Relaxed structures from a DFT study of Cr on Ge's site at the Lomer edge dislocation in Ge (Fd-3m)

They can include metastable forms and reference structures, such as a clean host or a free molecule. Learned potentials proposed many of the starting structures, and made any amorphous part.

The defect in the dipole's cell (CrGe559, charge +2, net moment 3.8 μB), relaxed in r2SCAN:
560
Lattice="19.962 -20.1924 -2.0262 19.9653 20.1924 1.9898 0 0 16.0607" pbc="T T T"
Ge 30.612 -4.757 -0.144
Ge 27.777 -0.562 -0.061
Ge 33.447 -0.561 -0.061
Ge 20.061 -18.035 -0.019
Ge 22.161 -16.591 -0.025
Ge 18.179 -16.547 -0.021
Ge 20.501 -12.271 -0.024
Ge 24.508 -12.268 -0.027
Ge 16.599 -12.214 -0.021
Ge 12.662 -12.092 -0.016
Ge 10.644 -10.771 -0.011
Ge 14.67 -10.77 -0.018
Ge 18.57 -10.794 -0.023
Ge 22.506 -10.816 -0.026
Ge 26.571 -10.839 -0.029
Ge 8.643 -6.781 -0.007
Ge 12.638 -6.78 -0.014
Ge 16.517 -6.612 -0.019
Ge 20.393 -6.486 -0.025
Ge 24.429 -6.441 -0.028
Ge 28.57 -6.284 -0.034
Ge 32.651 -6.288 -0.031
Ge 10.64 -5.483 -0.01
Ge 6.776 -5.272 -0.007
Ge 14.507 -5.27 -0.013
Ge 18.355 -5.053 -0.021
Ge 22.333 -5.025 -0.026
Ge 26.394 -4.939 -0.045
Ge 34.824 -4.942 -0.048
Ge 9.395 -1.317 -0.011
Ge 11.886 -1.317 -0.008
Ge 5.646 -0.823 -0.003
Ge 15.635 -0.822 -0.016
Ge 1.621 -0.743 0
Ge 19.666 -0.743 -0.019
Ge 23.706 -0.684 -0.024
Ge 37.513 -0.683 -0.035
Ge 30.612 -3.244 1.92
Ge 19.683 -19.443 1.985
Ge 22.346 -15.157 1.983
Ge 18.37 -15.132 1.987
Ge 20.404 -13.697 1.984
Ge 24.431 -13.734 1.981
Ge 16.524 -13.586 1.986
Ge 10.642 -9.434 1.997
Ge 14.666 -9.43 1.99
Ge 18.569 -9.399 1.985
Ge 22.507 -9.364 1.981
Ge 26.573 -9.335 1.979
Ge 30.608 -9.318 1.974
Ge 8.625 -8.112 2.001
Ge 12.66 -8.111 1.995
Ge 16.596 -7.983 1.99
Ge 20.495 -7.915 1.984
Ge 24.504 -7.909 1.979
Ge 28.579 -7.812 1.969
Ge 10.64 -4.181 1.997
Ge 6.869 -3.91 2.002
Ge 14.413 -3.91 1.993
Ge 18.161 -3.636 1.984
Ge 22.15 -3.59 1.98
Ge 26.27 -3.486 1.97
Ge 34.95 -3.49 1.969
Ge 8.868 -2.605 1.996
Ge 12.412 -2.606 2.001
Ge 5.192 -2.22 2.003
Ge 16.09 -2.218 1.993
Ge 20.046 -2.149 1.99
Ge 24.072 -2.103 1.982
Ge 37.146 -2.104 1.969
Ge 28.238 -1.955 1.959
Ge 32.983 -1.957 1.956
Ge 8.28 1.972 2.001
Ge 13.004 1.971 1.996
Ge 4.117 2.112 2.004
Ge 17.169 2.111 1.993
Ge 21.191 2.155 1.99
Ge 25.142 2.222 1.988
Ge 36.079 2.225 1.976
Ge 28.839 2.59 1.963
Ge 32.384 2.589 1.966
Ge 10.64 3.247 1.998
Ge 6.309 3.499 1.999
Ge 14.975 3.497 1.998
Ge 19.09 3.599 1.997
Ge 23.076 3.642 1.996
Ge 26.839 3.898 1.982
Ge 34.384 3.899 1.97
Ge 30.612 4.167 1.972
Ge 8.623 7.837 1.998
Ge 12.666 7.836 1.997
Ge 16.744 7.921 1.996
Ge 20.751 7.917 1.993
Ge 24.653 7.975 1.988
Ge 28.591 8.099 1.982
Ge 10.644 9.349 1.994
Ge 14.68 9.351 1.995
Ge 18.745 9.372 1.995
Ge 22.682 9.395 1.991
Ge 26.584 9.419 1.987
Ge 24.732 13.578 1.989
Ge 16.827 13.747 1.995
Ge 20.858 13.702 1.995
Ge 22.895 15.135 1.989
Ge 18.92 15.164 1.99
Ge 20.055 -18.038 3.995
Ge 18.172 -16.552 3.991
Ge 22.156 -16.593 3.989
Ge 20.502 -12.27 3.991
Ge 24.508 -12.267 3.989
Ge 16.598 -12.214 3.995
Ge 12.661 -12.094 4.001
Ge 14.668 -10.771 3.997
Ge 18.57 -10.794 3.993
Ge 22.507 -10.815 3.989
Ge 26.572 -10.837 3.988
Ge 8.642 -6.78 4.008
Ge 12.639 -6.779 4.001
Ge 16.519 -6.611 3.996
Ge 20.398 -6.485 3.99
Ge 24.432 -6.443 3.987
Ge 28.56 -6.296 3.979
Ge 32.659 -6.298 3.978
Ge 10.64 -5.483 4.005
Ge 6.774 -5.272 4.008
Ge 14.509 -5.271 4.002
Ge 18.359 -5.053 3.994
Ge 22.34 -5.025 3.99
Ge 26.402 -4.944 3.982
Ge 34.816 -4.947 3.979
Ge 30.609 -4.76 3.965
Ge 9.394 -1.317 4.004
Ge 11.886 -1.317 4.007
Ge 5.641 -0.824 4.011
Ge 15.639 -0.823 3.999
Ge 1.611 -0.745 4.014
Ge 19.674 -0.744 3.995
Ge 23.722 -0.69 3.99
Ge 37.497 -0.69 3.979
Ge 27.831 -0.555 3.979
Ge 33.391 -0.555 3.976
Ge 7.866 0.555 4.008
Ge 13.414 0.555 4.004
Ge 3.764 0.694 4.009
Ge 17.52 0.693 4.002
Ge 21.568 0.748 3.998
Ge 25.606 0.825 3.993
Ge 35.616 0.826 3.978
Ge 29.364 1.315 3.981
Ge 31.859 1.314 3.983
Ge 10.643 4.783 4.006
Ge 6.442 4.962 4.007
Ge 14.845 4.96 4.005
Ge 18.905 5.032 4.003
Ge 22.884 5.056 4
Ge 26.741 5.261 3.988
Ge 34.48 5.262 3.978
Ge 30.611 5.469 3.981
Ge 8.594 6.318 4.005
Ge 12.691 6.316 4.004
Ge 16.818 6.455 4.005
Ge 20.848 6.491 4.003
Ge 24.731 6.604 3.996
Ge 28.613 6.767 3.989
Ge 32.61 6.769 3.981
Ge 18.746 10.824 4.003
Ge 22.683 10.79 3.999
Ge 26.583 10.76 3.995
Ge 14.682 10.853 4.004
Ge 24.656 12.206 3.995
Ge 16.749 12.279 4
Ge 20.757 12.273 4
Ge 12.677 12.377 3.995
Ge 19.103 16.599 3.999
Ge 23.087 16.553 3.999
Ge 21.207 18.041 3.994
Ge 19.683 -19.444 6.001
Ge 22.344 -15.158 5.997
Ge 18.369 -15.134 5.998
Ge 20.403 -13.698 5.997
Ge 24.43 -13.735 5.995
Ge 16.523 -13.586 6.002
Ge 10.642 -9.434 6.012
Ge 14.667 -9.429 6.004
Ge 18.57 -9.398 6
Ge 22.508 -9.363 5.996
Ge 26.576 -9.332 5.995
Ge 30.608 -9.322 5.994
Ge 8.625 -8.112 6.016
Ge 12.66 -8.11 6.01
Ge 16.597 -7.983 6.004
Ge 20.497 -7.914 5.999
Ge 24.506 -7.909 5.996
Ge 28.586 -7.809 5.994
Ge 10.64 -4.181 6.013
Ge 6.868 -3.91 6.017
Ge 14.413 -3.91 6.008
Ge 18.163 -3.636 6
Ge 22.154 -3.592 5.997
Ge 26.272 -3.488 5.995
Ge 34.948 -3.491 5.992
Ge 30.612 -3.234 5.994
Ge 8.868 -2.605 6.011
Ge 12.413 -2.606 6.015
Ge 5.19 -2.22 6.018
Ge 16.091 -2.218 6.008
Ge 20.049 -2.15 6.005
Ge 24.075 -2.103 6
Ge 37.143 -2.105 5.987
Ge 28.242 -1.96 5.995
Ge 32.978 -1.961 5.992
Ge 8.278 1.972 6.015
Ge 13.004 1.971 6.011
Ge 4.114 2.111 6.018
Ge 17.171 2.111 6.008
Ge 21.195 2.153 6.004
Ge 25.153 2.218 6
Ge 36.067 2.22 5.987
Ge 28.838 2.599 5.992
Ge 32.384 2.598 5.995
Ge 10.64 3.246 6.013
Ge 6.307 3.498 6.013
Ge 14.975 3.496 6.013
Ge 19.093 3.597 6.011
Ge 23.082 3.638 6.008
Ge 26.838 3.904 6
Ge 34.384 3.905 5.988
Ge 30.612 4.175 5.994
Ge 8.623 7.838 6.013
Ge 12.666 7.836 6.012
Ge 16.744 7.921 6.013
Ge 20.75 7.919 6.008
Ge 24.654 7.974 6.004
Ge 28.592 8.096 5.997
Ge 10.644 9.351 6.009
Ge 14.679 9.351 6.012
Ge 18.744 9.372 6.01
Ge 22.683 9.394 6.006
Ge 26.585 9.418 6.002
Ge 30.61 9.421 5.994
Ge 24.73 13.579 6.003
Ge 16.823 13.745 6.009
Ge 20.854 13.703 6.008
Ge 22.891 15.135 6.004
Ge 18.913 15.164 6.005
Ge 20.059 -18.036 8.008
Ge 22.159 -16.591 8.003
Ge 18.178 -16.547 8.004
Ge 20.501 -12.271 8.006
Ge 24.507 -12.268 8.002
Ge 16.599 -12.214 8.01
Ge 12.662 -12.092 8.016
Ge 14.669 -10.77 8.012
Ge 18.57 -10.794 8.008
Ge 22.506 -10.816 8.004
Ge 26.571 -10.839 8.002
Ge 8.642 -6.78 8.023
Ge 12.639 -6.779 8.016
Ge 16.519 -6.611 8.01
Ge 20.398 -6.485 8.005
Ge 24.432 -6.444 8.004
Ge 28.56 -6.297 8.009
Ge 32.659 -6.298 8.009
Ge 10.64 -5.483 8.02
Ge 6.774 -5.272 8.023
Ge 14.509 -5.271 8.017
Ge 18.359 -5.054 8.01
Ge 22.34 -5.025 8.008
Ge 26.402 -4.944 8.008
Ge 34.815 -4.946 8.005
Ge 30.609 -4.76 8.022
Ge 9.394 -1.317 8.019
Ge 11.886 -1.317 8.022
Ge 5.641 -0.824 8.026
Ge 15.639 -0.823 8.014
Ge 1.611 -0.745 8.029
Ge 19.674 -0.744 8.01
Ge 23.722 -0.689 8.008
Ge 37.497 -0.69 7.997
Ge 27.831 -0.555 8.011
Ge 33.391 -0.555 8.008
Ge 7.866 0.555 8.022
Ge 13.414 0.555 8.018
Ge 3.763 0.694 8.024
Ge 17.52 0.693 8.017
Ge 21.568 0.748 8.014
Ge 25.606 0.826 8.01
Ge 35.616 0.826 7.995
Ge 29.364 1.315 8.003
Ge 31.859 1.314 8.005
Ge 10.643 4.783 8.02
Ge 6.442 4.962 8.021
Ge 14.844 4.96 8.019
Ge 18.905 5.031 8.017
Ge 22.882 5.056 8.011
Ge 26.741 5.26 8.009
Ge 34.479 5.262 7.999
Ge 30.611 5.469 8.006
Ge 8.595 6.318 8.021
Ge 12.69 6.317 8.019
Ge 16.818 6.453 8.019
Ge 20.848 6.491 8.015
Ge 24.731 6.603 8.012
Ge 28.612 6.767 8.007
Ge 32.609 6.768 7.999
Ge 18.745 10.824 8.018
Ge 22.681 10.791 8.014
Ge 26.583 10.76 8.009
Ge 14.678 10.857 8.019
Ge 24.654 12.207 8.01
Ge 16.747 12.28 8.017
Ge 20.754 12.274 8.015
Ge 12.667 12.382 8.02
Ge 19.1 16.597 8.016
Ge 23.084 16.553 8.014
Ge 21.202 18.041 8.009
Ge 19.693 -19.441 10.014
Ge 22.345 -15.158 10.012
Ge 18.369 -15.133 10.015
Ge 20.403 -13.698 10.012
Ge 24.43 -13.735 10.01
Ge 16.524 -13.586 10.017
Ge 10.641 -9.434 10.027
Ge 14.666 -9.429 10.019
Ge 18.569 -9.399 10.015
Ge 22.506 -9.364 10.011
Ge 26.572 -9.337 10.01
Ge 30.607 -9.319 10.014
Ge 8.624 -8.112 10.03
Ge 12.659 -8.11 10.024
Ge 16.596 -7.983 10.019
Ge 20.495 -7.915 10.013
Ge 24.503 -7.911 10.013
Ge 28.576 -7.814 10.018
Ge 10.64 -4.181 10.028
Ge 6.868 -3.91 10.032
Ge 14.412 -3.91 10.023
Ge 18.16 -3.636 10.015
Ge 22.15 -3.59 10.014
Ge 26.27 -3.487 10.018
Ge 34.95 -3.489 10.017
Ge 8.868 -2.605 10.026
Ge 12.412 -2.606 10.03
Ge 5.192 -2.219 10.033
Ge 16.09 -2.218 10.023
Ge 20.045 -2.15 10.02
Ge 24.072 -2.103 10.019
Ge 37.146 -2.105 10.005
Ge 28.237 -1.955 10.031
Ge 32.983 -1.957 10.028
Ge 8.279 1.972 10.03
Ge 13.003 1.971 10.025
Ge 4.116 2.112 10.032
Ge 17.169 2.111 10.022
Ge 21.191 2.154 10.018
Ge 25.141 2.223 10.011
Ge 36.078 2.224 10
Ge 28.839 2.589 10.021
Ge 32.383 2.589 10.024
Ge 10.64 3.247 10.027
Ge 6.309 3.499 10.028
Ge 14.974 3.497 10.027
Ge 19.09 3.598 10.025
Ge 23.076 3.642 10.019
Ge 26.838 3.898 10.017
Ge 34.384 3.898 10.005
Ge 30.611 4.167 10.015
Ge 8.622 7.837 10.029
Ge 12.665 7.836 10.028
Ge 16.743 7.921 10.025
Ge 20.75 7.917 10.023
Ge 24.652 7.975 10.019
Ge 28.59 8.099 10.013
Ge 10.643 9.35 10.031
Ge 14.678 9.352 10.026
Ge 18.744 9.372 10.025
Ge 22.681 9.395 10.021
Ge 26.583 9.419 10.017
Ge 30.609 9.422 10.01
Ge 24.729 13.579 10.018
Ge 16.823 13.745 10.027
Ge 20.853 13.703 10.024
Ge 22.891 15.135 10.02
Ge 18.913 15.165 10.024
Ge 30.613 -3.244 10.067
Ge 20.06 -18.035 12.025
Ge 22.16 -16.591 12.019
Ge 18.176 -16.549 12.021
Ge 20.501 -12.271 12.021
Ge 24.507 -12.268 12.018
Ge 16.599 -12.214 12.025
Ge 12.662 -12.092 12.03
Ge 10.644 -10.771 12.035
Ge 14.67 -10.77 12.027
Ge 18.57 -10.794 12.023
Ge 22.506 -10.816 12.019
Ge 26.57 -10.839 12.019
Ge 8.642 -6.781 12.038
Ge 12.638 -6.779 12.031
Ge 16.517 -6.612 12.025
Ge 20.393 -6.487 12.019
Ge 24.428 -6.442 12.018
Ge 28.568 -6.287 12.019
Ge 32.649 -6.287 12.02
Ge 10.64 -5.483 12.035
Ge 6.775 -5.272 12.039
Ge 14.507 -5.271 12.032
Ge 18.355 -5.053 12.025
Ge 22.333 -5.026 12.023
Ge 26.393 -4.94 12.035
Ge 34.823 -4.942 12.032
Ge 9.395 -1.317 12.034
Ge 11.886 -1.318 12.037
Ge 5.645 -0.823 12.041
Ge 15.634 -0.822 12.028
Ge 1.62 -0.743 12.043
Ge 19.665 -0.743 12.024
Ge 23.706 -0.684 12.022
Ge 37.512 -0.684 12.011
Ge 27.773 -0.56 12.049
Ge 33.444 -0.563 12.049
Ge 7.869 0.556 12.037
Ge 13.412 0.556 12.034
Ge 3.769 0.695 12.039
Ge 17.515 0.694 12.031
Ge 21.559 0.749 12.027
Ge 25.587 0.837 12.017
Ge 35.635 0.836 12.003
Ge 29.356 1.282 12.023
Ge 31.866 1.281 12.025
Ge 10.643 4.782 12.035
Ge 6.442 4.962 12.037
Ge 14.844 4.959 12.034
Ge 18.904 5.032 12.031
Ge 22.883 5.055 12.028
Ge 26.739 5.26 12.023
Ge 34.48 5.261 12.013
Ge 30.611 5.473 12.018
Ge 8.594 6.317 12.036
Ge 12.691 6.316 12.035
Ge 16.817 6.455 12.033
Ge 20.848 6.49 12.031
Ge 24.73 6.603 12.027
Ge 28.611 6.768 12.021
Ge 32.611 6.769 12.013
Ge 18.746 10.824 12.033
Ge 22.682 10.79 12.028
Ge 26.582 10.76 12.024
Ge 14.681 10.854 12.034
Ge 24.654 12.207 12.025
Ge 16.748 12.279 12.035
Ge 20.756 12.274 12.03
Ge 12.675 12.378 12.044
Ge 19.103 16.599 12.033
Ge 23.087 16.553 12.029
Ge 21.206 18.041 12.025
Ge 30.608 -4.758 12.131
Ge 19.694 -19.441 14.033
Ge 22.346 -15.158 14.028
Ge 18.37 -15.134 14.031
Ge 20.404 -13.699 14.028
Ge 24.431 -13.735 14.026
Ge 16.524 -13.586 14.032
Ge 10.642 -9.434 14.042
Ge 14.667 -9.429 14.034
Ge 18.569 -9.398 14.03
Ge 22.506 -9.363 14.026
Ge 26.574 -9.335 14.025
Ge 30.608 -9.316 14.024
Ge 8.625 -8.112 14.046
Ge 12.66 -8.11 14.04
Ge 16.596 -7.982 14.035
Ge 20.495 -7.914 14.029
Ge 24.504 -7.91 14.026
Ge 28.576 -7.81 14.024
Ge 10.64 -4.182 14.043
Ge 6.873 -3.911 14.047
Ge 14.408 -3.91 14.038
Ge 18.146 -3.637 14.03
Ge 22.113 -3.591 14.027
Ge 26.192 -3.451 14.024
Ge 35.028 -3.453 14.024
Cr 30.611 -3.034 14.023
Ge 8.87 -2.605 14.041
Ge 12.41 -2.606 14.046
Ge 5.201 -2.219 14.048
Ge 16.081 -2.217 14.038
Ge 20.024 -2.149 14.035
Ge 24.018 -2.106 14.031
Ge 37.2 -2.107 14.018
Ge 28.176 -2.007 14.024
Ge 33.044 -2.01 14.025
Ge 8.28 1.972 14.045
Ge 13.004 1.971 14.041
Ge 4.117 2.112 14.048
Ge 17.169 2.111 14.038
Ge 21.191 2.154 14.034
Ge 25.143 2.22 14.031
Ge 36.077 2.223 14.018
Ge 28.842 2.591 14.022
Ge 32.381 2.59 14.025
Ge 10.64 3.246 14.043
Ge 6.309 3.499 14.044
Ge 14.975 3.497 14.043
Ge 19.09 3.598 14.041
Ge 23.078 3.64 14.038
Ge 26.839 3.896 14.03
Ge 34.382 3.897 14.018
Ge 30.612 4.17 14.024
Ge 8.623 7.837 14.044
Ge 12.666 7.836 14.042
Ge 16.744 7.921 14.041
Ge 20.751 7.917 14.038
Ge 24.652 7.975 14.034
Ge 28.59 8.099 14.028
Ge 10.644 9.349 14.046
Ge 14.679 9.351 14.043
Ge 18.744 9.372 14.041
Ge 22.681 9.395 14.036
Ge 26.583 9.419 14.032
Ge 24.731 13.578 14.033
Ge 16.826 13.748 14.042
Ge 20.858 13.702 14.038
Ge 22.895 15.136 14.036
Ge 18.92 15.165 14.04
Ge 13.412 0.556 16.05
Ge 17.516 0.694 16.048
Ge 21.559 0.75 16.045
Ge 25.588 0.835 16.046
Ge 35.635 0.838 16.031
Ge 29.357 1.282 16.022
Ge 31.867 1.282 16.025
Ge 14.845 4.959 16.05
Ge 18.905 5.032 16.047
Ge 22.883 5.055 16.044
Ge 26.74 5.26 16.035
Ge 34.48 5.261 16.025
Ge 30.611 5.473 16.029
Ge 16.818 6.454 16.05
Ge 20.848 6.49 16.048
Ge 24.73 6.603 16.042
Ge 28.611 6.768 16.036
Ge 32.611 6.769 16.028
Ge 18.746 10.824 16.048
Ge 22.682 10.791 16.044
Ge 26.583 10.76 16.04
Ge 14.68 10.855 16.049
Ge 24.655 12.207 16.04
Ge 16.749 12.279 16.048
Ge 20.756 12.275 16.046
Ge 19.141 16.599 16.047
Ge 23.102 16.553 16.045
Ge 21.228 18.042 16.04
Ge 7.869 0.556 16.053
Ge 3.769 0.695 16.055
Ge 10.643 4.783 16.051
Ge 6.442 4.961 16.052
Ge 8.594 6.318 16.051
Ge 12.691 6.316 16.05
Ge 12.677 12.381 16.05
